Simulation summary

According to DD-PBE0 + transition-state theory with r2SCAN prefactors, V_O in a-InGaZnO4 (cooling rate 3 K/ps) (structure 1, 168 atoms per cell) (remark: a learned potential made the glass; not checked against measurements; the highest saddle's energy is only estimated) has a log10 diffusion coefficient (cm²/s) of the defect with charge +2 at T = 100 °C of -22.1, a log10 diffusion coefficient (cm²/s) of the defect with charge +2 at T = 200 °C of -17.5, a log10 diffusion coefficient (cm²/s) of the defect with charge +2 at T = 300 °C of -14.5 and a log10 diffusion coefficient (cm²/s) of the defect with charge +2 at T = 400 °C of -12.4.